DFT results

GeSi6C7 (I-4m2) was studied in DFT (PBEsol) (remark: without LO-TO splitting), where its highest zone-center phonon equals 930 cm⁻¹. Within PET-OMat-S+D3(BJ) (machine-learned potential), RbCdSbBr2Cl4 (C2) is found to have a transverse speed of sound in a polycrystal of 1.152 km/s and an elastic Debye temperature of 119.9 K. Within r²SCAN+rVV10, InAlO3 (R3m) (+1% strain applied along the [11-20] axis) is found to have a calculated band gap of 2.8 eV. Within HISS, Cu2InAuSn2 (P-4m2) is found to have a density of states within about 0.2 eV of the Fermi level of 0.292 states/eV per atom. Zn5Se4Te (R3m) was studied in Stillinger-Weber (force field), where its bulk modulus equals 74 GPa. Sc2Ni3Pt (R-3m) was studied in DFT (r2SCAN) (remark: without LO-TO splitting), where its highest zone-center phonon equals 324 cm⁻¹. Within BEEF-vdW, GaAl3Sb3As (Pmm2) (+1.5% biaxial strain in the (100) plane) is found to have a lowest optical phonon at the zone centre (negative if imaginary) of 58.87 cm⁻¹. AgCuSn (P-6m2) (with the lattice vectors of AgCuGa) was studied in DFT (r2SCAN), where its mean distance to the nearest neighbour equals 2.582 Å and its mean distance from the Sn site to its 3 nearest neighbours equals 2.469 Å. Within DFT (PBEsol), NbCoSi (F-43m) (+3% uniaxial strain along [111]) is found to have an energy relative to the unstrained cell of 10.72 meV/atom and a uniaxial stress, positive in tension of 8.081 GPa. Y3ScP4 (Pm-3m) was studied in DFT (PBEsol), where its volume equals 21 Å³ per atom. Within SevenNet-l3i5 (machine-learned potential), TaNbRu (Fmmm) is found to have a lowest optical phonon at the zone centre (negative if imaginary) of 63.12 cm⁻¹. Zr3SSe5 (P3m1) (at 4 GPa) was studied in M08-SO, where its calculated smallest direct gap equals 3.681 eV. YSc3C2Se2 (P3m1) (with the lattice vectors of YSc3C2S2) was studied in DFT-LDA, where its density of states within about 0.2 eV of the Fermi level equals 0.105 states/eV per atom. Within SCAN, NbAl (P63/mmc) is found to have a density of states within about 0.2 eV of the Fermi level of 0.567 states/eV per atom and a mean Fermi velocity of 5.303 10⁵ m/s. Y2BiO2 (I4/mmm) was studied in DFT (r2SCAN) (remark: without LO-TO splitting), where its highest zone-center phonon equals 537 cm⁻¹. Ti2N (dititanium nitride) (P-3m1) (+3.6% shear, axes [11-20] and [1-100]) was studied in DFT (r2SCAN), where its density of states within about 0.2 eV of the Fermi level equals 0.929 states/eV per atom, its mean Fermi velocity equals 2.370 10⁵ m/s, its energy relative to the unstrained cell equals 7.825 meV/atom and its shear stress equals 5.736 GPa. BaLaCu4 (P6/mmm) was studied in DFT (r2SCAN), where its density equals 6.502 g/cm³, its mean distance to the nearest neighbour equals 2.764 Å, its lattice constant a equals 4.359 Å, its lattice constant c equals 8.233 Å and its mean distance from the Cu site to its 7 nearest neighbours equals 2.891 Å. Within DFT (PBEsol), Sr2CuO3 (distrontium cuprate) (Immm) (-2% strain applied along the [001] axis) is found to have a density of states within about 0.2 eV of the Fermi level of 0.111 states/eV per atom, an energy relative to the unstrained cell of 3.548 meV/atom and a uniaxial stress, positive in tension of -4.109 GPa. CdZn7Se2Te6 (Pmm2) was studied in DFT (r2SCAN), where its lowest optical phonon at the zone centre (negative if imaginary) equals 32.31 cm⁻¹, its mean electronic relative permittivity equals 7.556 and its long-wavelength refractive index (mean over directions) equals 2.749. MgNi2In (P4/mmm) was studied in DFT (PBEsol), where its elastic constant C13 equals 114.0 GPa, its elastic constant C33 equals 138.2 GPa, its elastic constant C44 equals 85.34 GPa, its Drude plasma energy (mean over directions) equals 6.095 eV, its Drude plasma energy (in the basal plane) equals 5.908 eV and its Drude plasma energy (along c) equals 6.451 eV. HfTi2C2 (Immm) was studied in r²SCAN-L, where its density of states within about 0.4 eV of the Fermi level equals 0.502 states/eV per atom. Zr3ZnGa3Ge2 (P-62m) was studied in AM05, where its formation energy equals -0.5 eV per atom. Within DFT (r2SCAN), TiRuTe (F-43m) is found to have a static dielectric constant of 29. Within DFT (PBEsol), Ga2Al3P4As (Imm2) (+1.2% biaxial strain parallel to (010)) is found to have a volume of 21 Å³ per atom.